Computed values

One impact of a neutral 25 eV Ar atom on Si(100)-(2×1), with one Cl on each dimer atom (incident along the normal, aimed at a point 0.1 Å from the highest Si atom, on a line that passes 0.75 Å from Cl 1.9 Å above the top and 0.10 Å from Si at the top, slab at 0 K) was studied in r²SCAN (remark: not checked against measurements; a longer run might end differently; one trajectory, not a mean; too near zero to tell its sign), where its residual energy change ΔE (relaxed slab and departed species at rest minus unperturbed slab and free projectile) equals -0.01 eV.